Q: What does r2SCAN+D4 give for Sr$_{2}$CaAsPO$_{8}$ (#160) (remark: doubtful: it includes the strain energy of another functional's geometry)?
A: The mixing energy relative to Sr$_{2}$CaP$_{2}$O$_{8}$ and Sr$_{2}$CaAs$_{2}$O$_{8}$ in the R$\bar{3}$m structure is 9.857 meV atom⁻¹.